Computed values

low-density non-crystalline InGaZnO4 (mass density 5.24 g/cm³), Ga atom (neighbours O at 1.82, 1.87, 1.89 and 1.90 Å; nearest metal Zn at 2.88 Å; 5.29 Å from the defect) at an O vacancy holding one H (charge 0; as H on metal; the missing O was bonded to 2 Ga and 2 Zn; nearest metals Ga at 1.7 Å, Zn at 2.5 Å, Ga at 2.9 Å, In at 3.3 Å and Zn at 3.5 Å) by LAK on r2SCAN geometries (remark: a learned potential made the glass; this form is never the stable one in HSE06) -> l = 0 component of the spin population in the atom's PAW augmentation sphere 0.002 electrons, atomic p spin population (PAW sphere) 0.002 electrons, d component of the site-projected spin magnetisation (PAW sphere) 0.002 electrons